Calculated properties

P42/mbc SeO2(100) on P-3m1 Tm2O2S(0001); r2SCAN+rVV10 with HSE06 band edges (remark: 4f levels left out); barrier height for holes going from SeO₂ to Tm₂O₂S: -2.02 eV; barrier height for electrons going from Tm₂O₂S to SeO₂: -1.13 eV
rhombohedral MgB₉N(0001) with a rosiaite-type PbSb₂O₆(11-20) overlayer, lattice match 2; r2SCAN+rVV10 with HSE06 band edges; barrier height for holes going from PbSb₂O₆ to MgB₉N: -2.43 eV; barrier height for electrons going from MgB₉N to PbSb₂O₆: -1.57 eV